Calculated properties

compound	space group	system	lab value	theory	result
ordered Ge0.25Si0.75	#160	-	-	PBEsol	wavenumber of the lowest-lying optical phonon at the Brillouin zone centre (negative if imaginary) 89.59 cm-1
Ga1 N2 Y1	#166	-	-	PBEsol	wavenumber of the lowest-lying optical phonon at the Brillouin zone centre (negative if imaginary) 90.54 cm-1; orientationally averaged electronic relative permittivity ε_r,∞ 9.046; directionally averaged long-wavelength refractive index 3.008
FeAs2	Pnnm	-	-	vdW-DF	wavenumber of the lowest-lying optical phonon at the Brillouin zone centre (negative if imaginary) 124.5 cm-1
ordered AlAs0.5Sb0.5	#160	-	-	PET-OMat-S (machine-learned potential)	wavenumber of the lowest-lying optical phonon at the Brillouin zone centre (negative if imaginary) 57.79 cm-1
Ag2 Al1 Li1	#123	biaxially strained by +1.5% in the (001) plane, cell otherwise fixed	-	BLYP	wavenumber of the lowest-lying optical phonon at the Brillouin zone centre (negative if imaginary) 59.15 cm-1
B2 TiRu	#221	+1.2% equibiaxial strain in (111)	-	PBE	wavenumber of the lowest-lying optical phonon at the Brillouin zone centre (negative if imaginary) 208.4 cm-1
B1 Ga1 P2	#156	+2% equibiaxial strain in (0001)	-	LDA	wavenumber of the lowest-lying optical phonon at the Brillouin zone centre (negative if imaginary) 119.9 cm-1
ordered Zr0.5Ti0.5O2	#119	keeping the HfZrO4 lattice	Zr0.5Ti0.5O2 (Pbcn): refractive index 2.2 (film, at 500 nm)	PBEsol	wavenumber of the lowest-lying optical phonon at the Brillouin zone centre (negative if imaginary) -262.4 cm-1; orientationally averaged electronic relative permittivity ε_r,∞ 5.720; directionally averaged long-wavelength refractive index 2.392; extraordinary minus ordinary refractive index -0.133